Calculated properties

Compound; Case; Theory; H–N nearest-neighbour bond length for charge +1 [angstrom]; H–B nearest-neighbour bond length for charge -1 [angstrom]
h-boron nitride; H_i; HSE06; 1.05; 1.21